First-principles data

Formula; Symmetry; System; Method; Remark; Result
TaN; P6̄m2, #187; freestanding NW (wire axis ∥ [21̄1̄0], D = 0.43 nm), 4 atoms/cell, cell formula Ta₂N₂, 300 K, I ∥ wire axis; RPBE on rescaled r2SCAN geometries; not checked against measurements; "ballistic Landauer conductance at μ − E_F = -0.2 eV 1.63 G₀; ballistic Landauer conductance at μ − E_F = -0.1 eV 1.92 G₀; ballistic Landauer conductance at μ − E_F = +0.1 eV 1.52 G₀; ballistic Landauer conductance at μ − E_F = +0.2 eV 1.95 G₀"
Al; Fm-3m; free-standing 2.66 nm diameter [110] nanowire, 99 atoms per repeat, 300 K, current along the wire; r²SCAN; "not checked against measurements; the k-mesh may miscount a channel"; "ballistic Landauer conductance at μ − E_F = -0.2 eV 70.4 G₀; ballistic Landauer conductance at μ − E_F = -0.1 eV 70.9 G₀; ballistic Landauer conductance at μ − E_F = +0.1 eV 61.0 G₀; ballistic Landauer conductance at μ − E_F = +0.2 eV 66.9 G₀"
Ni₂Si; Pnma, #62; freestanding NW (wire axis ∥ [010], D = 0.57 nm), 9 atoms/cell, cell formula Ni₆Si₃, 300 K, I ∥ wire axis; PBEsol on rescaled r2SCAN geometries; not checked against measurements; "ballistic conductance 2.52 G₀; G_ballistic/A 0.756 ×10¹⁵ S/m²; ballistic conductance per unit area relative to bulk 1.14; CRTA conductivity divided by the bulk value at identical τ 0.762"
CoAl; Pm3̄m, #221; freestanding NW (wire axis ∥ [110], D = 1.31 nm), 48 atoms/cell, cell formula Al₂₄Co₂₄, 300 K, I ∥ wire axis; r2SCAN on rescaled PBEsol geometries; "not checked against measurements; the k-mesh may miscount a channel"; "ballistic conductance 7.84 G₀; G_ballistic/A 0.450 ×10¹⁵ S/m²; ballistic conductance per unit area relative to bulk 1.19; CRTA conductivity divided by the bulk value at identical τ 0.957; G↑/(G↑ + G↓) in the ballistic limit (↑ = majority spin) 43 %"
Co; Fm3̄m, #225; freestanding NW (wire axis ∥ [100], D = 0.59 nm), longitudinal transport at 300 K, 9 atoms per period; RPBE on rescaled PBEsol geometries; not checked against measurements; "ballistic Landauer conductance at μ − E_F = -0.2 eV 5.92 G₀; ballistic Landauer conductance at μ − E_F = -0.1 eV 5.96 G₀; ballistic Landauer conductance at μ − E_F = +0.1 eV 7.41 G₀; ballistic Landauer conductance at μ − E_F = +0.2 eV 7.94 G₀"
W; Im3̄m, #229; freestanding NW (wire axis ∥ [100], D = 0.44 nm), longitudinal transport at 300 K, 3 atoms per period; r²SCAN; "not checked against measurements; magnetic here, unlike the bulk, perhaps spuriously; very sensitive to the Fermi level"; "ballistic conductance 1.23 G₀; G_ballistic/A 0.629 ×10¹⁵ S/m²; ballistic conductance per unit area relative to bulk 0.718; CRTA conductivity divided by the bulk value at identical τ 0.480; G↑/(G↑ + G↓) in the ballistic limit (↑ = majority spin) 59 %"
NiSi₂; Fm3̄m, #225; freestanding NW (wire axis ∥ [110], D = 0.47 nm), 5 atoms/cell, cell formula Ni₂Si₃, 300 K, I ∥ wire axis; PBEsol on rescaled r2SCAN geometries; "not checked against measurements; its moments gain little, and may vanish with more k-points"; "ballistic Landauer conductance at μ − E_F = -0.2 eV 3.32 G₀; ballistic Landauer conductance at μ − E_F = -0.1 eV 3.69 G₀; ballistic Landauer conductance at μ − E_F = +0.1 eV 1.73 G₀; ballistic Landauer conductance at μ − E_F = +0.2 eV 1.05 G₀"
RuAl; Pm-3m; free-standing 0.57 nm diameter [110] nanowire, 8 atoms per repeat, as Al4Ru4, 300 K, current along the wire; RPBE on rescaled r2SCAN geometries; "not checked against measurements; functionals differ widely on its moments; its moments gain little, and may vanish with more k-points"; "ballistic conductance 2.86 G₀; G_ballistic/A 0.858 ×10¹⁵ S/m²; ballistic conductance per unit area relative to bulk 0.646; CRTA conductivity divided by the bulk value at identical τ 0.333; G↑/(G↑ + G↓) in the ballistic limit (↑ = majority spin) 63 %"
ZrN; Fm3̄m, #225; freestanding NW (wire axis ∥ [110], D = 0.43 nm), 4 atoms/cell, cell formula Zr₂N₂, 300 K, I ∥ wire axis; PBEsol on rescaled r2SCAN geometries; not checked against measurements; "ballistic Landauer conductance at μ − E_F = -0.2 eV 1.01 G₀; ballistic Landauer conductance at μ − E_F = -0.1 eV 0.619 G₀; ballistic Landauer conductance at μ − E_F = +0.1 eV 0.449 G₀; ballistic Landauer conductance at μ − E_F = +0.2 eV 0.987 G₀"
Cu; Fm-3m; free-standing 0.63 nm diameter [110] nanowire, 7 atoms per repeat, 300 K, current along the wire; PBEsol on rescaled r2SCAN geometries; not checked against measurements; "ballistic conductance 5.99 G₀; G_ballistic/A 1.48 ×10¹⁵ S/m²; ballistic conductance per unit area relative to bulk 1.25; CRTA conductivity divided by the bulk value at identical τ 1.16"
Os; P63/mmc; free-standing 0.48 nm diameter [10-10] nanowire, 6 atoms per repeat, 300 K, current along the wire; RPBE on rescaled r2SCAN geometries; not checked against measurements; "ballistic Landauer conductance at μ − E_F = -0.2 eV 2.60 G₀; ballistic Landauer conductance at μ − E_F = -0.1 eV 2.87 G₀; ballistic Landauer conductance at μ − E_F = +0.1 eV 3.44 G₀; ballistic Landauer conductance at μ − E_F = +0.2 eV 2.64 G₀"
Ag; Fm3̄m, #225; freestanding NW (wire axis ∥ [110], D = 0.48 nm), longitudinal transport at 300 K, 3 atoms per period; RPBE on rescaled r2SCAN geometries; not checked against measurements; "ballistic Landauer conductance at μ − E_F = -0.2 eV 2.76 G₀; ballistic Landauer conductance at μ − E_F = -0.1 eV 2.99 G₀; ballistic Landauer conductance at μ − E_F = +0.1 eV 3.00 G₀; ballistic Landauer conductance at μ − E_F = +0.2 eV 3.00 G₀"